Calculated properties

## PtGeTe in P213, temperature: 300, bands: hse06, carriers: holes, doping: 19
r2SCAN's bands fitted to HSE06's (with spin-orbit coupling) results
input bandgap (HSE06+SOC): 0.54 eV

## tetragonal CuAu3Ga2Al2Te8 in P-4, temperature: 900, bands: hse06, carriers: holes, doping: 19
r2SCAN's bands fitted to HSE06's (with spin-orbit coupling) results
input bandgap (HSE06+SOC): 0.76 eV

## monoclinic InGaTe3Se2 in Cm, temperature: 300, bands: hse06, carriers: electrons, doping: 19
r2SCAN's bands fitted to HSE06's (with spin-orbit coupling) results
input bandgap (HSE06+SOC): 0.95 eV

## Cu2ZnSiTe4 in I-4, temperature: 600, bands: hse06, carriers: holes, doping: 19
r2SCAN's bands fitted to HSE06's (with spin-orbit coupling) results
input bandgap (HSE06+SOC): 1.23 eV

## rhombohedral Ir2Si3S3 in R-3, temperature: 900, bands: hse06, carriers: holes, doping: 19
r2SCAN's bands fitted to HSE06's (with spin-orbit coupling) results
input bandgap (HSE06+SOC): 1.76 eV

## cubic MgTe (magnesium telluride) in F-43m, temperature: 600, bands: hse06, carriers: electrons, doping: 19
r2SCAN's bands fitted to HSE06's (with spin-orbit coupling) results
input bandgap (HSE06+SOC): 2.99 eV

## monoclinic Hg3WO4 in C2/c, temperature: 600, bands: hse06, carriers: holes, doping: 19
r2SCAN's bands fitted to HSE06's (with spin-orbit coupling) results
input bandgap (HSE06+SOC): 1.77 eV

## cubic Cd4In6Sb12Te in I-43m, temperature: 300, bands: hse06, carriers: electrons, doping: 19
r2SCAN's bands fitted to HSE06's (with spin-orbit coupling) results
input bandgap (HSE06+SOC): 1.30 eV

## orthorhombic BiNb3SbTe5 in Fmm2, temperature: 600, bands: hse06, carriers: holes, doping: 19
r2SCAN's bands fitted to HSE06's (with spin-orbit coupling) results
input bandgap (HSE06+SOC): 0.95 eV

## ScTeSe in P-1, temperature: 600, bands: hse06, carriers: electrons, doping: 19
r2SCAN's bands fitted to HSE06's (with spin-orbit coupling) results
input bandgap (HSE06+SOC): 0.65 eV

## orthorhombic CsSn3Sb3 in Pnma, temperature: 900, bands: hse06, carriers: electrons, doping: 19
r2SCAN's bands fitted to HSE06's (with spin-orbit coupling) results
input bandgap (HSE06+SOC): 0.86 eV

## sulvanite-type copper tantalum telluride, temperature: 600, bands: hse06, carriers: electrons, doping: 19
r2SCAN's bands fitted to HSE06's (with spin-orbit coupling) results
input bandgap (HSE06+SOC): 1.58 eV

## rhombohedral InAlSb2 in R3m, temperature: 600, bands: hse06, carriers: holes, doping: 19
r2SCAN's bands fitted to HSE06's (with spin-orbit coupling) results
input bandgap (HSE06+SOC): 0.91 eV

## hexagonal AlSb (aluminum antimonide) in P6_3mc
r2SCAN's bands fitted to HSE06's (with spin-orbit coupling) results
input bandgap (HSE06+SOC): 1.49 eV

## Li3Zr3TiNi4In3Pb in Cm, temperature: 300, bands: hse06, carriers: holes, doping: 19
r2SCAN's bands fitted to HSE06's (with spin-orbit coupling) results
input bandgap (HSE06+SOC): 0.65 eV

## orthorhombic KNaGa2BiSb7 in Pmn2_1, temperature: 600, bands: hse06, carriers: electrons, doping: 19
r2SCAN's bands fitted to HSE06's (with spin-orbit coupling) results
input bandgap (HSE06+SOC): 0.63 eV